Simulation summary

r²SCAN+rVV10 run on K3PaPu2S6 (C2/m, #12) finished: nearest-neighbour bond length d(Pa–S) = 2.76 Å, nearest-neighbour bond length d(Pu–S) = 2.84 Å, nearest-neighbour bond length d(K–S) = 3.16 Å
DFT (r2SCAN) run on CsAs3O8 (C2/c) finished: nearest-neighbour bond length d(As–O) = 1.69 Å, nearest-neighbour bond length d(Cs–O) = 3.10 Å
DFT (r2SCAN) run on Sr2Pd3In5 (Cmc21, #36) finished: nearest-neighbour bond length d(Pd–In) = 2.74 Å, nearest-neighbour bond length d(Sr–Pd) = 2.95 Å
DFT (r2SCAN) run on Mg2Co5NiB2 (P4/mbm, #127) finished: nearest-neighbour bond length d(Co–B) = 2.03 Å, nearest-neighbour bond length d(Co–Ni) = 2.42 Å, nearest-neighbour bond length d(Mg–B) = 2.44 Å
r²SCAN+rVV10 run on CrZrSe4 (P2/m, #10) finished: nearest-neighbour bond length d(Cr–Se) = 2.53 Å, nearest-neighbour bond length d(Zr–Se) = 2.65 Å
DFT (r2SCAN) run on LaScMg6 (P4/mmm, #123) finished: shortest Mg–Mg distance = 3.13 Å, nearest-neighbour bond length d(Sc–Mg) = 3.13 Å, nearest-neighbour bond length d(La–Mg) = 3.35 Å
r²SCAN+rVV10 run on Ag5PTe2Se4 (Amm2, #38) finished: nearest-neighbour bond length d(P–Se) = 2.22 Å, nearest-neighbour bond length d(Ag–Se) = 2.66 Å, nearest-neighbour bond length d(Ag–Te) = 2.76 Å
DFT (r2SCAN) run on Ca2Al7 (R-3m, #166) finished: shortest Al–Al distance = 2.70 Å, nearest-neighbour bond length d(Ca–Al) = 3.24 Å